Calculated properties

| Compound | Space group | Case | Functional | Remark | Result |
|---|---|---|---|---|---|
| monoclinic Cs2MoO2S2 | No. 15 | - | DD-r²SCANH | - | calculated band gap 4.8 eV |
| NbTaCo | Imma | - | PBEsol | - | lowest zone-centre optic mode frequency (negative when imaginary) -46.68 cm⁻¹ |
| tetragonal Ag2S4TiZn | No. 82 | - | MACE-MPA-0 (machine-learned potential) | - | E_form -0.7 eV/atom |
| monoclinic GeMg2Si3Sr2Zn2 | No. 5 | in the Sr2Mg2Au2Si3Ge lattice | r2SCAN | without LO-TO splitting | ω_max(Γ) 370 cm⁻¹ |
| CaAg2S2 | P-3m1 | - | PBEsol | - | CBM effective mass 0.15 m0 |
| monoclinic Al3C2NTi6 | No. 8 | +2.4% (010) biaxial strain | AM05 | - | density of states within about 0.4 eV of the Fermi energy 0.470 states/eV per atom; energy relative to the unstrained structure 16.42 meV per atom; average in-plane stress (tensile positive) 7.690 GPa |
| CaSiSeO6 | P312 | - | SevenNet-0 (machine-learned potential) | - | VRH shear modulus G 64.96 GPa; VRH Young's modulus 165.6 GPa; second-order elastic constant C11 301.1 GPa; second-order elastic constant C12 112.8 GPa; second-order elastic constant C13 54.59 GPa; second-order elastic constant C33 148.0 GPa |
| hexagonal HSY | No. 187 | -1.6% (11-20) biaxial strain | PET-OMat-S (machine-learned potential) | - | energy relative to the unstrained structure 5.294 meV per atom; average in-plane stress (tensile positive) -3.543 GPa |
| Cd2Ge2P3As | C2 | - | PBEsol | - | bulk modulus 70 GPa |
| triclinic CuO6Sc3 | No. 2 | +3% biaxial strain in (010), no Poisson relaxation | r2SCAN | doubtful | one-third of the trace of the high-frequency dielectric tensor 6.109; orientationally averaged refractive index in the long-wavelength limit 2.472 |
| monoclinic Ag2CsRb3Te4Tl2 | No. 6 | - | PET-OMat-S (machine-learned potential) | - | VRH shear modulus G 5.98 GPa; VRH Young's modulus 15.87 GPa; ν (Hill average) 0.326; longitudinal wave speed c_L in a polycrystal 2.116 km/s; shear sound speed (polycrystalline) 1.075 km/s; Debye temperature (elastic) 104.3 K |
| tetragonal lithium tetraselenophosphate | No. 121 | - | r2SCAN | - | lowest zone-centre optic mode frequency (negative when imaginary) 56.09 cm⁻¹; one-third of the trace of the high-frequency dielectric tensor 4.647; orientationally averaged refractive index in the long-wavelength limit 2.156; birefringence (n_e − n_o) 0.080 |
| monoclinic Ge2Si2TaTi | No. 12 | - | r2SCAN | - | intrinsic resistivity at 300 K 19 μΩ-cm |
| orthorhombic Mo4TaTi3 | No. 47 | - | r2SCAN | - | volume per atom 16 Å3/atom |
| Ga3AlNSbAs2 | Pm | - | LDA | - | calculated band gap 0.0 eV |
| orthorhombic HfIr2 | No. 65 | - | HSE06 | - | volume per atom 16 Å3/atom |
| LuIn6GaN8 | P3m1 | - | PBEsol | - | bulk modulus 138 GPa |
| trigonal Cd2STe3Zn2 | No. 156 | - | PBEsol | - | second-order elastic constant C44 14.25 GPa; ν (Hill average) 0.348; longitudinal wave speed c_L in a polycrystal 3.489 km/s; shear sound speed (polycrystalline) 1.683 km/s; Debye temperature (elastic) 184.0 K |
| monoclinic NOSb | No. 9 | -0.5% (001) biaxial strain | r2SCAN | - | volume per atom 20 Å3/atom |
| B2 InPd | - | - | TM | - | volume per atom 17 Å3/atom |
| MgZnGeS4 | I-4 | - | mBEEF | - | E_form -0.9 eV/atom |
| monoclinic AlGa3P2Sb2 | No. 5 | -3% biaxial strain in (100), no Poisson relaxation | r2SCAN | without LO-TO splitting | ω_max(Γ) 461 cm⁻¹ |
| trigonal BiNa3O9Ta2 | No. 164 | - | PBEsol | - | CBM effective mass 0.46 m0 |
| trigonal MoNbSe3Te | No. 156 | - | r²SCAN+D3(BJ) | - | volume per atom 22 Å3/atom |
| cubic F6MgRb2Zn | No. 225 | - | WC | - | E_form -3.1 eV/atom |
| monoclinic AuBaP3Si2 | No. 11 | - | PBEsol | - | E_form -0.5 eV/atom |
| MoW3O8 | Pm-3m | - | HISS | - | bulk modulus 339 GPa |
| tetragonal IrMgSc2 | No. 123 | in the MgSc2Ni lattice | PBEsol | - | density of states within about 0.2 eV of the Fermi energy 0.740 states/eV per atom; direction-averaged Drude plasma frequency 3.554 eV; unscreened plasma energy in the basal plane 3.979 eV; c-axis unscreened plasma energy 2.495 eV; orientation-averaged ρλ product 14.05 10⁻¹⁶ Ω m²; basal-plane ρλ 11.69 10⁻¹⁶ Ω m² |
| tetragonal Co2Mo5W | No. 115 | - | PBEsol | - | net magnetic moment μ 0.3 μB/atom |
| Al2S2Se | Cc | - | PBEsol | - | CBM effective mass 0.26 m0 |
| chalcopyrite AuInTe2 | - | in the AgInTe2 lattice | r2SCAN | without LO-TO splitting | ω_max(Γ) 157 cm⁻¹ |
| Eu2Cu2SiGe | P-6m2 | on the lattice of Ca2Cu2SiGe | HISS | doubtful: it relaxed to a cell whose proportions differ from the given one's by over 8% | net magnetic moment μ 2.3 μB/atom |